Simulation summary

With r2SCAN+SOC, we obtain for the (11-20) Mg4IrPtAl2 surface in P-6m2, no. 187 (10.8 Å thick) (remark: doubtful: it includes the strain energy of another functional's geometry) a surface energy of 1.4 J/m2.
Calculations on the (010) Zr5TiZn6 surface in Cmmm, no. 65 (13.8 Å thick) with BEEF-vdW (remark: doubtful: it includes the strain energy of another functional's geometry) yield a surface energy of 1.7 J/m2.
Calculations on the (110) Y4Au3Zn surface in P4/mmm, no. 123 (12.6 Å thick) with DFT-LDA (remark: doubtful: it includes the strain energy of another functional's geometry) yield a surface energy of 1.2 J/m2.
Calculations on the (11-20) surface of InAl3P3Sb in R3m (10.1 Å film) with r²SCAN yield a surface energy of 0.7 J/m2.